IrAgSn4 [P4/mmm, tetragonal]
functional: PET-OMat-S (machine-learned potential)
volume per atom: 24 Å3/atom

HfWO5 [Amm2, orthorhombic]
functional: MACE-MPA-0 (machine-learned potential)
lowest zone-centre optic mode frequency (negative when imaginary): -109.8 cm⁻¹

CuGaSeS [I212121]
functional: PET-MAD-S 1.6 (machine-learned potential)
maximum zone-centre vibrational frequency of the computational cell: 323.1 cm⁻¹

B20 RuGe [P213, cubic], -3% [001] uniaxial strain
functional: LDA
lowest zone-centre optic mode frequency (negative when imaginary): 112.7 cm⁻¹

CaY2TiO6 [R3, rhombohedral]
functional: HSE12
calculated lowest direct band-gap energy E_dir: 5.886 eV

Sr6SiGeO2 [Imm2, orthorhombic]
functional: rev-vdW-DF2
volume per atom: 26 Å3/atom

CdIn2Te2Se2 [C2, monoclinic]
functional: PET-OMat-S (machine-learned potential)
lowest zone-centre optic mode frequency (negative when imaginary): 46.11 cm⁻¹

LaIr2B2N [I4/mmm, tetragonal], -0.8% [001] uniaxial strain
functional: r2SCAN+rVV10+SOC
calculated bandgap: 0.0 eV

Ti4ZnInC2 [P-6m2, hexagonal]
functional: r2SCAN
density: 5.715 g/cm3
average distance from each atom to its closest neighbor: 2.320 Å
unit cell dimension a: 3.089 Å
c: 13.92 Å
mean bond length between the C site and its 6 nearest neighbours: 2.113 Å

YScO4 [Cm, monoclinic], -1% (010) biaxial strain
functional: r2SCAN+D3(BJ)-ATM
mean electronic dielectric constant ε_∞: 4.204
direction-averaged n(0): 2.050

Ba2ZrSnO6 [Fm-3m, cubic], under an applied pressure of 3 GPa
functional: r2SCAN
static dielectric constant: 23

LiSe8 [P-1, triclinic]
functional: HSE06+D3(BJ)
volume per atom: 24 Å3/atom

Rb4I3BrF4 [Amm2, orthorhombic]
functional: PBEsol
bulk elastic modulus: 19 GPa

P2Sb2S3 [R-3m]
functional: r2SCAN+D3(BJ)
remark: without LO-TO splitting
highest phonon wavenumber at q = 0 (without LO–TO splitting): 448 cm⁻¹

Ga2SbBi [I-42d, tetragonal]
functional: r2SCAN
remark: doubtful
orientation-averaged phonon thermal conductivity at 300 K: 14.16 W/mK
κ_L perpendicular to c at 300 K: 14.37 W/mK
lattice thermal conductivity in the c direction at 300 K: 13.75 W/mK
mean κ_lat of the monoisotopic crystal at T = 300 K: 14.35 W/mK

In5Ga3Sb8 [R3m]
functional: r2SCAN
density: 5.553 g/cm3
average distance from each atom to its closest neighbor: 2.741 Å
unit cell dimension a: 4.526 Å
c: 88.85 Å
mean bond length between the Sb site and its 4 nearest neighbours: 2.775 Å